GGA-PBE predicts that SiTa (I-4m2) has a volume of 16.9 Å³ per atom. HSE predicts that the tantalum iron sulfide Ta$_{4}$FeS$_{8}$ (F-43m, No. 216) has a net moment of 0.31 μB per atom. GGA-PBE gives the tantalum niobium carbide TaNbC$_{2}$ (P-6m2, No. 187) a volume of 13.2 Å³ per atom. DFT-LDA predicts that the bismuth telluride Bi$_{2}$Te (P-3m1, No. 164) (ε$_{biax}$ = +0.75% in the (0001) plane) has an energy relative to the unstrained cell of 0.545 meV/atom and a mean in-plane stress, positive in tension of 0.300 GPa.